Cs2TeO3 (P321) was studied in r²SCAN, where its mass per unit volume equals 4.58 g cm⁻³, its energy relative to competing phases equals -121 meV/atom and its cohesive energy Ec equals 3.64 eV atom⁻¹. Within r²SCAN, MgTiV2N4 (P-3m1) is found to have a mass per unit volume of 5.31 g cm⁻³, a cohesive energy Ec of 5.75 eV atom⁻¹ and a DOS at the Fermi level of 0.18 per eV per atom. Within rev-vdW-DF2, LiPO2F2 (P-421m) is found to have a mass per unit volume of 2.24 g cm⁻³ and an energy relative to competing phases of 20 meV/atom. Within r²SCAN+rVV10, Li3Fe5S8 (P-4) is found to have a mass per unit volume of 3.02 g cm⁻³ and a cohesive energy Ec of 4.20 eV atom⁻¹. Within LDA, Hf3Fe4Ge4 (Immm) is found to have a mass per unit volume of 11.30 g cm⁻³ and a DOS at the Fermi level of 0.82 per eV per atom. Bi2PtO4 (C2/c) was studied in r²SCAN+rVV10, where its mass per unit volume equals 10.17 g cm⁻³, its energy relative to competing phases equals 71 meV/atom and its cohesive energy Ec equals 4.29 eV atom⁻¹. SrCuCrS3 (Cmcm) was studied in r²SCAN, where its mass per unit volume equals 4.44 g cm⁻³, its energy relative to competing phases equals 48 meV/atom and its cohesive energy Ec equals 4.30 eV atom⁻¹. Within PBE, Mo3Al8 (C2/m) is found to have a mass per unit volume of 5.01 g cm⁻³, an energy relative to competing phases of -16 meV/atom, a cohesive energy Ec of 4.54 eV atom⁻¹ and a DOS at the Fermi level of 0.04 per eV per atom. Experiment gives it a density of 5.049 g/cm³ (monoclinic, phase stable above 1403 K, X-ray). CuFeVO5 (C2/c) was studied in r²SCAN+rVV10, where its mass per unit volume equals 4.36 g cm⁻³, its energy relative to competing phases equals 60 meV/atom and its cohesive energy Ec equals 5.33 eV atom⁻¹. VWMo (Fmm2) was studied in r²SCAN, where its mass per unit volume equals 12.26 g cm⁻³, its cohesive energy Ec equals 6.17 eV atom⁻¹ and its DOS at the Fermi level equals 0.52 per eV per atom. CaAlSiF (P4/nmm) was studied in r²SCAN, where its mass per unit volume equals 2.68 g cm⁻³, its energy relative to competing phases equals 44 meV/atom and its cohesive energy Ec equals 4.58 eV atom⁻¹. LuCrF5 (C2/c) was studied in r²SCAN+U+rVV10, where its mass per unit volume equals 4.87 g cm⁻³ and its energy relative to competing phases equals 123 meV/atom. Within r²SCAN+rVV10, ordered Sr0.75Ca0.25S (R-3m) is found to have a mass per unit volume of 3.43 g cm⁻³, an energy relative to competing phases of 10 meV/atom and a cohesive energy Ec of 5.02 eV atom⁻¹. Na2H2S3O10F2 (P1) was studied in r²SCAN+rVV10, where its mass per unit volume equals 2.29 g cm⁻³, its energy relative to competing phases equals 26 meV/atom and its cohesive energy Ec equals 4.10 eV atom⁻¹. CaFe2Ge2 (C2/m) was studied in r²SCAN, where its mass per unit volume equals 5.75 g cm⁻³, its cohesive energy Ec equals 4.14 eV atom⁻¹ and its DOS at the Fermi level equals 0.457 per eV per atom. Na2FeCrS4 (P2/m) was studied in r²SCAN, where its mass per unit volume equals 3.24 g cm⁻³ and its cohesive energy Ec equals 3.81 eV atom⁻¹.